DFT results

RbSc5Te2Se6 (Cm) | hybrid DFT (HSE06) (remark: doubtful: it includes the strain energy of another functional's geometry) | RbSc5Te8–RbSc5Se8 mixing energy (C2/m endmembers as reference): 14.86 meV per atom
RbSc5SeTe7 (#8) | DFT (PBEsol) | RbSc5Te8–RbSc5Se8 mixing energy (C2/m endmembers as reference): -2.932 meV per atom